{"formula": "amorphous Si2N2O with 1.7 NH2, 3.4 OH and 3.4 NH per nm²", "case": "reaction NH2* + BuSH → SBu* + NH3 (BuSH = butanethiol), 1.18 nm² cell", "xc": "ωB97M-V//r²SCAN+rVV10", "remark": "not checked against measurements; its edge-sharing tetrahedra may be unusually reactive; one patch of a glass that a learned potential made; the slab has a lower form", "reaction energy from the separated reactants to the separated products [eV]": -0.24}
{"formula": "CH3 adsorbed on the clean NiAl(110) surface", "case": "1.08 intact molecules per nm²", "xc": "rev-vdW-DF2", "shortest C_ads–Al_surf bond distance [Å]": 2.17}
{"formula": "conversion of adsorbed CH2C(C)CHO and adsorbed oxygen into adsorbed CH2C(C)CO and adsorbed OH on Ru(10-15)", "xc": "rev-vdW-DF2", "breaking C-H bond distance at the TS [Å]": 1.50, "hydrogen-oxygen distance in the activated complex (bond being formed) [Å]": 1.34, "magnitude of the imaginary frequency at the transition state in the rigid-slab approximation [cm-1]": 1699, "net charge on the adsorbate at the saddle point (Bader partitioning) [e]": -1.99, "ΔE_ZPE‡ for the forward reaction [eV]": -0.18}
{"formula": "wurtzite AlN with oxygen substituted on 6.25% of anion sites and a compensating cation-vacancy concentration of 2.08% of cation sites", "case": "(0001) thin film biaxially strained by -2%, Al47N45O3 simulation cell", "xc": "r²SCAN", "remark": "the same calculation in HSE06 missed its lab check", "calculated VBM–CBM gap (counting any defect levels) [eV]": 4.13}
{"formula": "amorphous In-Ga-Zn oxide (In:Ga:Zn = 2:1:1)", "case": "O atom (bonded to 2 In and 1 Ga; 3.34 Å from the defect) at an O vacancy (charge 0; the missing O was bonded to 2 In and 1 Ga; nearest metals In at 1.6 Å, In at 1.8 Å, In at 2.7 Å, Ga at 2.8 Å and Ga at 3.4 Å)", "xc": "LAK on r²SCAN geometries", "remark": "such values missed their lab check; a learned potential made the glass", "¹⁷O quadrupolar coupling constant C_Q [MHz]": 5.63}
{"formula": "bare W(110)", "case": "reaction [C5HF6O2]* + Mo(CO)6 → [C5HF6O2]Mo(CO)5* + CO at a full inhibitor layer of hexafluoroacetylacetone (enol) (bound by Hhfac → C5HO2F6* + ½ H2; 2.0 per nm²), 1.48 nm² cell", "xc": "r²SCAN+rVV10", "remark": "not checked against measurements", "energy of the adsorbed products relative to the separated reactants [eV]": -0.77}
{"formula": "α-cristobalite SiO2(101) surface with 4.9 single silanol groups per nm²", "case": "C atom (in C8H19MoN2O; bonded to N and 3 C; one of 2 alike) of the adsorbed product of the step O-Mo(NtBu)2(NMe2)* + H2O → O-Mo(NtBu)2(OH)* + HNMe2 (earlier: Mo(NtBu)2(NMe2)2 binds at O-H and loses NMe2 as HNMe2), adsorption density 0.61 nm⁻²", "xc": "PBEsol ΔSCF on r²SCAN+rVV10 geometries", "remark": "its lab check passed, but had no case like this; the product may have lower forms", "C 1s core ionization energy (relative to the vacuum level of the surface with no adsorbate, calibrated using one experimental peak) [eV]": 291.49}
{"formula": "Si(110) surface with each topmost Si atom bonded to one H atom", "case": "etch step (*Si)(*SiH)SiF2 + HF(g) + NH3(g) → (*Si)SiF3 + *SiH2 + NH3(g) (HF breaking the Si-Si chain bond, with NH3 as the proton's relay; once the site has reacted with 1 HF), simulation cell of 1.25 nm²", "xc": "HSE06-D3(BJ)//r²SCAN+rVV10", "remark": "its k-points omit Γ, so the gap may be too wide", "calculated E_g of the thin slab before reaction, surface states included [eV]": 2.49, "E_HOMO − E_vac of the slab before reaction [eV]": -5.75, "energy of the lowest unoccupied state of the initial slab, referenced to vacuum [eV]": -3.26, "calculated electronic band gap of the thin slab model at the end of the step, including surface states, with any evolved gas removed [eV]": 2.50, "highest occupied energy level of the slab relative to vacuum after the reaction step and removal of any gaseous product [eV]": -5.80, "lowest unoccupied eigenvalue of the reacted slab, referenced to the vacuum level, with no gas-phase products present [eV]": -3.30}
{"formula": "gas-phase reaction Se(OtBu)2 → Se(OH)(OtBu) + Me2C=CH2", "xc": "transition-state theory on ωB97M(2)//PBE0-D3(BJ)", "remark": "not checked against measurements", "lg(k∞/s⁻¹) at T = 200 °C": -10.7, "lg(k∞/s⁻¹) at T = 300 °C": -6.3, "lg(k∞/s⁻¹) at T = 400 °C": -3.2}
{"formula": "Al3 Ru2", "sg": "I4/mmm", "xc": "r²SCAN+SOC + Boltzmann transport", "remark": "the same calculation in r2SCAN missed its lab check", "phonon-limited electron mean free path at 295 K along the a axis, calculated as ρλ divided by the phonon-limited resistivity [nm]": 20.9, "electron mean free path λ along c at 295 K, from the ρλ product and the phonon-limited resistivity [nm]": 14.8, "current-weighted electron MFP along a at 295 K [nm]": 25.2, "λ_e along c (current-weighted, T = 295 K) [nm]": 14.9}
{"formula": "Ga0.75Sc0.25N:Lu (16.7 cat%), layered hexagonal structure with the layers fixed flat", "case": "zero stress, one Ga28Sc12Lu8N48 special quasirandom structure (SQS)", "xc": "r²SCAN+rVV10", "average AIM (Bader) charge of Ga [e]": 1.65, "average AIM (Bader) charge of Lu [e]": 1.95, "average AIM (Bader) charge of Sc [e]": 1.90, "average AIM (Bader) charge of N [e]": -1.76}
{"formula": "NH3 adsorbed on Ir(211)", "case": "in-plane cell area 1.09 nm²", "xc": "rev-vdW-DF2", "adsorption energy per adsorbate averaged over the adlayer, 0.9 per square nanometre, negative if bound [eV]": -1.46, "adsorption energy per adsorbate averaged over the adlayer, 3.7 per square nanometre, negative if bound [eV]": -1.17, "adsorption energy per adsorbate averaged over the adlayer, 5.5 per square nanometre, negative if bound [eV]": -0.98, "adsorption energy per adsorbate averaged over the adlayer, 7.3 per square nanometre, negative if bound [eV]": -0.79}
{"formula": "gaseous Se(OH)", "xc": "ωB97M-V//PBE0-D3(BJ)", "ground-state spin multiplicity": 2}
{"formula": "GaN(0001) with its top Ga layer fully capped by OH and H2O in a 3:1 ratio", "case": "O atom (in ClMoO2; bonded to Mo; accepting an H bond from O; one of 2 alike) of the adsorbed product of the step O-H* + MoO2Cl2 → O-MoO2Cl* + HCl, adsorption density 0.95 nm⁻²", "xc": "PBEsol ΔSCF on r²SCAN+rVV10 geometries", "remark": "its lab check passed, but had no case like this; the slab has an unscreened polarization field; the surface is metastable, as it has a lower form; the slab's own field lowers the top's lines by roughly 0.2 eV against the substrate's; the product may have lower forms", "O 1s core ionization energy (relative to the vacuum level of the surface with no adsorbate, calibrated using one experimental peak) [eV]": 535.04}
{"formula": "Ni(111) with adsorbed H2O", "xc": "detailed balance with unit sticking on optB88-vdW//rev-vdW-DF2", "remark": "the same calculation in rev-vdW-DF2 missed its lab check on binding energies", "base-10 logarithm of the desorption rate constant in s⁻¹ at 200 °C": 10.4, "base-10 logarithm of the desorption rate constant in s⁻¹ at 300 °C": 11.0, "base-10 logarithm of the desorption rate constant in s⁻¹ at 400 °C": 11.5}
{"formula": "surface-bound COH on silicon-terminated TaSi2(10-12)", "xc": "optB88-vdW//rev-vdW-DF2", "remark": "the same calculation in rev-vdW-DF2 missed its lab check", "E_f [CH4(g)/H2O(g)/H2(g) reference] [eV]": 1.71}
{"formula": "[Cu(C2H2O2S)(H2O)2]⁻(aq)", "case": "distorted T-shaped, singlet, ligand bound by 1 thiol S; ligand, in any protonation state: thioglycolate", "xc": "ωB97M-V/SMD//B3LYP-D4 with no outer waters", "energy of the highest occupied molecular orbital [eV]": -7.659, "ε_LUMO (orbital may be diffuse) [eV]": 0.644, "solvation energy from a continuum solvent model [kJ mol⁻¹]": -353.1, "dipole moment about the center of mass [D]": 19.23}
{"formula": "gas-phase ligand exchange IrCp(CO)2 + Al(CH3)3 → Ir(CH3)(CO)2 + Al(CH3)2Cp", "xc": "r²SCAN-D4//ωB97X-D3(BJ)", "remark": "not checked against measurements; one step's saddle wasn't found in DFT", "ΔH_TS (298 K, singlet, step 1 of 2, vs. separated reactants) [kJ mol⁻¹]": 88.9}
{"formula": "bixbyite indium(III) oxide", "sg": "Ia-3", "case": "hydrogen–vacancy defect pair (H_i–V_O), spin-polarized, total moment 0 μB at charge state +3 and 1 μB at charge state +2", "xc": "r²SCAN", "remark": "one charge is never the lowest (negative U); the pair isn't bound at some charges; the host also self-traps holes; such energies were too low in their lab check", "vertical optical emission energy, defect to valence band, charge +2 before capture [eV]": 1.02}
{"formula": "3.12 cat.% Si-doped tetragonal Hf0.5Zr0.5O2 (P42/nmc) with 1.56% uncompensated O vacancies per O site", "case": "zero stress, one Zr16Hf15SiO63 special quasirandom structure (SQS)", "xc": "r²SCAN+rVV10", "ECN of Si": 4.0, "mean bond length around Si [Å]": 1.674, "ECN of Hf": 6.5, "mean bond length around Hf [Å]": 2.132, "ECN of Zr": 6.5, "mean bond length around Zr [Å]": 2.152}
{"formula": "monoclinic HfO2", "sg": "P21/c", "case": "Nb on Hf's site next to a vacancy of O, on the O site with 4 Hf neighbours at a mean 2.20 Å, net spin 0 μB at charge +1 and 1 μB at charge 0", "xc": "DD-r²SCAN", "remark": "such values missed their lab check", "emission FWHM at 0 K for electron capture in charge state +1 [eV]": 0.50}
{"formula": "bare Co(0001)", "case": "ordered monolayer of the phosphonic acid C2H7O3P (R-PO(OH)2 → RPO3H* + ½ H2, R = ethyl), 4.76 molecules per nm², 1 per cell", "xc": "rev-vdW-DF2", "remark": "this kind of calculation missed its lab check; such changes were mostly too negative", "work function change upon coating [eV]": -1.69}
{"formula": "(3 NH2 + 1 NH3) per 4 top Al atoms on AlN(0001)", "case": "reaction MoCl5 → MoCl4(NH)* + Cl* (in which its Mo-Cl bond parts, with what it took from the surface in brackets), A = 1.00 nm² per cell", "xc": "optB88-vdW//r²SCAN+rVV10", "remark": "r2SCAN+rVV10 missed its lab check on barriers; includes a surface proton's move; other bonds change too; the polar slab has an unscreened field", "barrier height measured from the adsorbed state [eV]": 1.44}
{"formula": "aq. reaction producing SiH2F2 + GeH4 from HF + SiH2F(GeH3)", "case": "1 M in pure H2O, no dissociation, no explicit solvent waters", "xc": "DLPNO-CCSD(T)/CBS//B3LYP-D4 plus ωB97M-V/SMD solvation", "remark": "checked against only a few measurements; the continuum hydrates HF too weakly", "Gibbs free energy of reaction at 25 °C [kJ mol⁻¹]": -128.7}
{"formula": "gaseous Ta(NEtMe)3", "case": "name: tris(ethylmethylamido)tantalum", "xc": "PBE0-D3(BJ)//ωB97X-D3(BJ)", "remark": "not checked against measurements; the ion is at best metastable", "adiabatic electron affinity [eV]": 0.00, "vertical electron detachment energy of the anion [eV]": 0.16}
{"formula": "gaseous MoO2Cl(OiPr)", "case": "name: chloro(isopropoxo)dioxomolybdenum", "xc": "ωB97M-V//ωB97X-D3(BJ)", "remark": "not checked against measurements", "vertical ionization energy [eV]": 11.11, "vertical electron affinity [eV]": 1.06, "adiabatic electron affinity [eV]": 2.03, "vertical electron detachment energy of the anion [eV]": 2.76}
{"formula": "an O vacancy with added N near the interface of amorphous HfO2 on amorphous InGa3Zn2O8", "case": "6.3 Å into the amorphous InGa3Zn2O8 from interface 1", "xc": "HSE06", "remark": "one site in one model; shallow levels aren't counted", "thermodynamically stable charge state with E_F at the valence band maximum of amorphous InGa3Zn2O8 [e]": 1, "stable defect charge for the Fermi level at the bottom of the conduction band of amorphous InGa3Zn2O8 [e]": -1}
{"formula": "a free-standing (001) film of 12 cation layers cut from polar orthorhombic (Pca21) ZrO2", "case": "polar axis c, bare, faces named by its polarization as cut", "xc": "r²SCAN+rVV10", "remark": "not checked against measurements; the film left that phase as it relaxed, and what it became depends on the search", "average bond length d_avg of O coordinated to 2 metal atoms at the surface with positive polarization charge [Å]": 1.98, "average net atomic charge (Bader) of oxygen with 2 cation neighbors at the polarization's positive face [e]": -1.22, "average bond length d_avg of O coordinated to 4 metal atoms at the surface with positive polarization charge [Å]": 2.23, "average net atomic charge (Bader) of oxygen with 4 cation neighbors at the polarization's positive face [e]": -1.39}
{"formula": "surface reaction cyclo[CCHCHCHCH]* → cyclo[CCCHCHCH]* + H* over the Al-terminated (110) plane of Al3Ti", "xc": "harmonic transition-state theory on optB88-vdW//rev-vdW-DF2", "remark": "the same calculation in rev-vdW-DF2 missed its lab check on barriers", "base-10 logarithm of the forward reaction rate constant in s⁻¹ at 200 °C": 3.9, "base-10 logarithm of the forward reaction rate constant in s⁻¹ at 300 °C": 5.5, "base-10 logarithm of the forward reaction rate constant in s⁻¹ at 400 °C": 6.6, "log10 of the reverse rate coefficient in s⁻¹ per surface site at 300 °C, for unit coverages of the reacting species": 4.2}
{"formula": "electron-impact dissociative attachment of SF3Cl gas forming SF2Cl and F⁻", "xc": "PBE0-D3(BJ)//ωB97X-D3(BJ)", "remark": "not checked against measurements", "thermochemical onset at 0 K [eV]": 0.37}
{"formula": "gaseous Si(OH)4", "case": "name: tetrahydroxysilane", "xc": "binary-encounter-Bethe (BEB) theory on Hartree-Fock orbitals with an ωB97M-V threshold", "remark": "not checked against measurements; its ionization threshold is unsure", "peak value of the total electron ionisation cross-section Q_ion [Å²]": 9.26, "peak position of the electron-impact ionization cross section [eV]": 96}
{"formula": "gas-phase ion-pair formation e⁻ + AlMePh → AlPh⁺ + CH3⁻ + e⁻", "xc": "ωB97M-V//ωB97X-D3(BJ)", "remark": "not checked against measurements", "thermochemical onset at 0 K [eV]": 9.29}